With HSE, we obtain for Mo3ReSn4W4 (Amm2, #38) (remark: doubtful: it includes the strain energy of another functional's geometry) an excess enthalpy over a mechanical mixture of I4/mmm WMoSn and I4/mmm WReSn of -9.234 meV per atom.